Compound	System	Method	Remark	Reaction free energy at 25 °C [kJ mol⁻¹]
aq. reaction producing HCl + Si(OH)2(SiH3)2 from HOCl + SiH(OH)(SiH3)2	solutes in molecular (undissociated) form, 1 M in pure water, implicit solvation only	r2SCAN-D4/SMD//B3LYP-D4	checked against only a few measurements	-344.3